Computed values

W3Rh5 (space group Cmmm)
functional: r2SCAN meta-GGA
reflectivity at 450 nm: 65 %
reflectivity at 550 nm: 67 %
reflectivity at 633 nm: 67 %
reflectivity at 650 nm: 67 %

MnCo2Al3 (space group P4/mmm)
functional: r2SCAN meta-GGA
reflectivity at 450 nm: 43 %
reflectivity at 550 nm: 46 %
reflectivity at 633 nm: 49 %
reflectivity at 650 nm: 49 %

orthorhombic NiP$_2$Ta (space group Pnma)
functional: r2SCAN meta-GGA
reflectivity at 450 nm: 45 %
reflectivity at 550 nm: 48 %
reflectivity at 633 nm: 50 %
reflectivity at 650 nm: 50 %

hexagonal Bi$_2$Ga (space group P6/mmm)
functional: r²SCAN+rVV10
reflectivity at 450 nm: 68 %
reflectivity at 550 nm: 66 %
reflectivity at 633 nm: 79 %
reflectivity at 650 nm: 81 %

BaMgGa2 (space group P21/m)
functional: r2SCAN meta-GGA
reflectivity at 450 nm: 56 %
reflectivity at 550 nm: 52 %
reflectivity at 633 nm: 52 %
reflectivity at 650 nm: 52 %

tetragonal AgPd$_5$Si (space group P4/mmm)
functional: r2SCAN meta-GGA
reflectivity at 450 nm: 53 %
reflectivity at 550 nm: 56 %
reflectivity at 633 nm: 59 %
reflectivity at 650 nm: 59 %

rhombohedral Au$_6$Ga$_3$La$_2$ (space group R$\bar{3}$c)
functional: r2SCAN meta-GGA
reflectivity at 450 nm: 50 %
reflectivity at 550 nm: 56 %
reflectivity at 633 nm: 57 %
reflectivity at 650 nm: 57 %

orthorhombic BaLaMg$_2$ (space group Pmm2)
functional: r2SCAN meta-GGA
reflectivity at 450 nm: 49 %
reflectivity at 550 nm: 56 %
reflectivity at 633 nm: 59 %
reflectivity at 650 nm: 59 %

LaRuIr2Al4 (space group R-3m)
functional: r2SCAN meta-GGA
reflectivity at 450 nm: 46 %
reflectivity at 550 nm: 42 %
reflectivity at 633 nm: 48 %
reflectivity at 650 nm: 50 %

V5Mo4Re (space group P4/mmm)
functional: r2SCAN meta-GGA
reflectivity at 450 nm: 54 %
reflectivity at 550 nm: 58 %
reflectivity at 633 nm: 59 %
reflectivity at 650 nm: 60 %

Ba2Sc2Si2O (space group I4/mmm)
functional: r²SCAN+rVV10
reflectivity at 450 nm: 35 %
reflectivity at 550 nm: 41 %
reflectivity at 633 nm: 37 %
reflectivity at 650 nm: 38 %

YAuGa (space group P-6m2)
functional: r2SCAN meta-GGA
reflectivity at 450 nm: 42 %
reflectivity at 550 nm: 54 %
reflectivity at 633 nm: 51 %
reflectivity at 650 nm: 50 %

Ta5Nb2 (space group I4/mmm)
functional: r2SCAN meta-GGA
reflectivity at 450 nm: 46 %
reflectivity at 550 nm: 41 %
reflectivity at 633 nm: 51 %
reflectivity at 650 nm: 56 %

tetragonal AgLaPdSn$_2$ (space group I$\bar{4}$m2)
functional: r2SCAN meta-GGA
reflectivity at 450 nm: 42 %
reflectivity at 550 nm: 48 %
reflectivity at 633 nm: 48 %
reflectivity at 650 nm: 47 %

SrCo4Ge6 (space group I-42m)
functional: r2SCAN meta-GGA
reflectivity at 450 nm: 50 %
reflectivity at 550 nm: 55 %
reflectivity at 633 nm: 53 %
reflectivity at 650 nm: 53 %

orthorhombic NiRhRuTa (space group Pmmm)
functional: r2SCAN meta-GGA
reflectivity at 450 nm: 63 %
reflectivity at 550 nm: 63 %
reflectivity at 633 nm: 61 %
reflectivity at 650 nm: 60 %